formula	space group	system	theory	remark	result
Sr2CaWO6	Fm-3m	electrons	HSE06 + SOC	-	thermoelectric power (TEP) at 900 K with doping of 1e+18 per cubic centimetre -777 uV/K; thermoelectric power (TEP) at 900 K with doping of 1e+19 per cubic centimetre -578 uV/K; thermoelectric power (TEP) at 900 K with doping of 1e+20 per cubic centimetre -380 uV/K; thermoelectric power (TEP) at 900 K with doping of 1e+21 per cubic centimetre -185 uV/K
scandium sesquiselenide	No. 148	conduction electrons	r²SCAN + SOC	The undoped crystal's own electrons and holes change the coefficient by 10 μV/K or more up to 10¹⁸ per cm³ at 900 K, and the second set's often at heavier doping and lower temperature too. Those values hang on the gap, and on giving electrons and holes the same relaxation time. r2SCAN usually makes a gap too narrow. HSE06 gives these bands a gap of 1.68 eV	thermoelectric power (TEP) at 900 K with doping of 1e+18 per cubic centimetre -640 uV/K; thermoelectric power (TEP) at 900 K with doping of 1e+19 per cubic centimetre -558 uV/K; thermoelectric power (TEP) at 900 K with doping of 1e+20 per cubic centimetre -361 uV/K; thermoelectric power (TEP) at 900 K with doping of 1e+21 per cubic centimetre -160 uV/K
magnesium metagermanate	No. 11	hole transport	r²SCAN + SOC	-	thermoelectric power (TEP) at 900 K with doping of 1e+18 per cubic centimetre 886 uV/K; thermoelectric power (TEP) at 900 K with doping of 1e+19 per cubic centimetre 688 uV/K; thermoelectric power (TEP) at 900 K with doping of 1e+20 per cubic centimetre 490 uV/K; thermoelectric power (TEP) at 900 K with doping of 1e+21 per cubic centimetre 292 uV/K
K3PdH5	P4/mbm	holes	HSE06 + SOC	-	thermoelectric power (TEP) at 900 K with doping of 1e+18 per cubic centimetre 738 uV/K; thermoelectric power (TEP) at 900 K with doping of 1e+19 per cubic centimetre 539 uV/K; thermoelectric power (TEP) at 900 K with doping of 1e+20 per cubic centimetre 343 uV/K; thermoelectric power (TEP) at 900 K with doping of 1e+21 per cubic centimetre 159 uV/K
Ga3AlN4	Pm	electrons	r²SCAN + SOC	-	thermoelectric power (TEP) at 900 K with doping of 1e+18 per cubic centimetre -447 uV/K; thermoelectric power (TEP) at 900 K with doping of 1e+19 per cubic centimetre -254 uV/K; thermoelectric power (TEP) at 900 K with doping of 1e+20 per cubic centimetre -96 uV/K
GeInTe3	No. 148	hole transport	r²SCAN + SOC	The undoped crystal's own electrons and holes change the coefficient by 10 μV/K or more up to 10¹⁹ per cm³ at 900 K, and the second set's often at heavier doping and lower temperature too. Those values hang on the gap, and on giving electrons and holes the same relaxation time. r2SCAN usually makes a gap too narrow. HSE06 gives these bands a gap of 0.95 eV	thermoelectric power (TEP) at 900 K with doping of 1e+18 per cubic centimetre 19 uV/K; thermoelectric power (TEP) at 900 K with doping of 1e+19 per cubic centimetre 429 uV/K; thermoelectric power (TEP) at 900 K with doping of 1e+20 per cubic centimetre 288 uV/K; thermoelectric power (TEP) at 900 K with doping of 1e+21 per cubic centimetre 122 uV/K
layered antiperovskite Br3Li7O2	-	hole transport	r²SCAN + SOC	-	thermoelectric power (TEP) at 900 K with doping of 1e+18 per cubic centimetre 843 uV/K; thermoelectric power (TEP) at 900 K with doping of 1e+19 per cubic centimetre 644 uV/K; thermoelectric power (TEP) at 900 K with doping of 1e+20 per cubic centimetre 446 uV/K; thermoelectric power (TEP) at 900 K with doping of 1e+21 per cubic centimetre 251 uV/K
zirconium disulphide	No. 186	hole transport	HSE06 + SOC	-	thermoelectric power (TEP) at 900 K with doping of 1e+18 per cubic centimetre 708 uV/K; thermoelectric power (TEP) at 900 K with doping of 1e+19 per cubic centimetre 510 uV/K; thermoelectric power (TEP) at 900 K with doping of 1e+20 per cubic centimetre 314 uV/K; thermoelectric power (TEP) at 900 K with doping of 1e+21 per cubic centimetre 138 uV/K
DyMgIn	P-62m	holes	r²SCAN + SOC	The undoped crystal's own electrons and holes change the coefficient by 10 μV/K or more up to 10²⁰ per cm³ at 300 K, up to 10²¹ at 600 K and up to 10²¹ at 900 K, and the second set's often at heavier doping and lower temperature too. Those values, of which some even have their sign reversed, hang on the overlap, and on giving electrons and holes the same relaxation time. r2SCAN can close a real gap. In the DFT code and without spin-orbit coupling, HSE06 gives these bands no gap	thermoelectric power (TEP) at 900 K with doping of 1e+18 per cubic centimetre -28 uV/K; thermoelectric power (TEP) at 900 K with doping of 1e+19 per cubic centimetre -28 uV/K; thermoelectric power (TEP) at 900 K with doping of 1e+20 per cubic centimetre -24 uV/K; thermoelectric power (TEP) at 900 K with doping of 1e+21 per cubic centimetre 33 uV/K
BaHfO8V2	No. 164	hole transport	r²SCAN + SOC	-	thermoelectric power (TEP) at 900 K with doping of 1e+18 per cubic centimetre 806 uV/K; thermoelectric power (TEP) at 900 K with doping of 1e+19 per cubic centimetre 608 uV/K; thermoelectric power (TEP) at 900 K with doping of 1e+20 per cubic centimetre 410 uV/K; thermoelectric power (TEP) at 900 K with doping of 1e+21 per cubic centimetre 224 uV/K
Pb6S5	C2/m	holes	r²SCAN + SOC	The undoped crystal's own electrons and holes change the coefficient by 10 μV/K or more up to 10²⁰ per cm³ at 300 K, up to 10²⁰ at 600 K and up to 10²¹ at 900 K, and the second set's often at heavier doping and lower temperature too. Those values, of which some even have their sign reversed, hang on the overlap, and on giving electrons and holes the same relaxation time. r2SCAN can close a real gap. HSE06 gives these bands no gap	thermoelectric power (TEP) at 900 K with doping of 1e+18 per cubic centimetre -9 uV/K; thermoelectric power (TEP) at 900 K with doping of 1e+19 per cubic centimetre -8 uV/K; thermoelectric power (TEP) at 900 K with doping of 1e+20 per cubic centimetre 1 uV/K; thermoelectric power (TEP) at 900 K with doping of 1e+21 per cubic centimetre 42 uV/K
koettigite (Zn3(AsO4)2·8H2O)	-	conduction electrons	r²SCAN + SOC	-	thermoelectric power (TEP) at 900 K with doping of 1e+18 per cubic centimetre -532 uV/K; thermoelectric power (TEP) at 900 K with doping of 1e+19 per cubic centimetre -335 uV/K; thermoelectric power (TEP) at 900 K with doping of 1e+20 per cubic centimetre -154 uV/K
CuS3Ta	No. 62	conduction electrons	HSE06 + SOC	-	thermoelectric power (TEP) at 900 K with doping of 1e+18 per cubic centimetre -590 uV/K; thermoelectric power (TEP) at 900 K with doping of 1e+19 per cubic centimetre -532 uV/K; thermoelectric power (TEP) at 900 K with doping of 1e+20 per cubic centimetre -336 uV/K; thermoelectric power (TEP) at 900 K with doping of 1e+21 per cubic centimetre -143 uV/K
delafossite-type CuN2Nb	-	hole transport	r²SCAN + SOC	The undoped crystal's own electrons and holes change the coefficient by 10 μV/K or more up to 10¹⁸ per cm³ at 600 K and up to 10¹⁹ at 900 K, and the second set's often at heavier doping and lower temperature too. Those values hang on the gap, and on giving electrons and holes the same relaxation time. r2SCAN usually makes a gap too narrow. HSE06 gives these bands a gap of 1.12 eV	thermoelectric power (TEP) at 900 K with doping of 1e+18 per cubic centimetre 4 uV/K; thermoelectric power (TEP) at 900 K with doping of 1e+19 per cubic centimetre 214 uV/K; thermoelectric power (TEP) at 900 K with doping of 1e+20 per cubic centimetre 264 uV/K; thermoelectric power (TEP) at 900 K with doping of 1e+21 per cubic centimetre 169 uV/K
Ni4Sb4TiZr2	No. 121	hole transport	r²SCAN + SOC	The undoped crystal's own electrons and holes change the coefficient by 10 μV/K or more up to 10¹⁸ per cm³ at 600 K and up to 10¹⁹ at 900 K, and the second set's often at heavier doping and lower temperature too. Those values, of which some even have their sign reversed, hang on the gap, and on giving electrons and holes the same relaxation time. HSE06 gives these bands a gap of 0.69 eV	thermoelectric power (TEP) at 900 K with doping of 1e+18 per cubic centimetre -30 uV/K; thermoelectric power (TEP) at 900 K with doping of 1e+19 per cubic centimetre 218 uV/K; thermoelectric power (TEP) at 900 K with doping of 1e+20 per cubic centimetre 321 uV/K; thermoelectric power (TEP) at 900 K with doping of 1e+21 per cubic centimetre 162 uV/K
CuPbSm	No. 186	hole transport	HSE	-	thermoelectric power (TEP) at 900 K with doping of 1e+18 per cubic centimetre -27 uV/K; thermoelectric power (TEP) at 900 K with doping of 1e+19 per cubic centimetre -26 uV/K; thermoelectric power (TEP) at 900 K with doping of 1e+20 per cubic centimetre -24 uV/K; thermoelectric power (TEP) at 900 K with doping of 1e+21 per cubic centimetre 15 uV/K